Calculated properties

Formula; System; Theory; Remark; F 1s core ionization energy (relative to the vacuum level of the surface with no adsorbate, calibrated using one experimental peak) [eV]
monoclinic HfO₂(1̄11) fluorinated to 18.3 F atoms/nm²; "surface F atom (bonded to Hf; 0.5 Å below the adsorbate-free surface's top heavy atom) beside intact adsorbed BF3, coverage = 0.76/nm2"; r²SCAN ΔSCF on r²SCAN+rVV10 geometries; "its lab check passed, but had no case like this; the surface is metastable, as it has a lower form; a bond of the surface opens"; 691.15